- Mo on Cu(111)-supported pseudomorphic bilayer Zn (one adatom): RPBE (remark: the same calculation in r2SCAN+rVV10 missed its lab check on metal adatoms; the adatom is metastable, as it's lower once it enters or rearranges the surface; functionals disagree on its spin; the added element's arrangement is assumed) energy of adsorption from the free atom (negative for stable adsorption) -1.813 eV